Simulation summary

DFT (r2SCAN) predicts that ZrMoMgC [P63mc, hexagonal] has a density of states within about 0.4 eV of the Fermi energy of 0.687 states/eV per atom.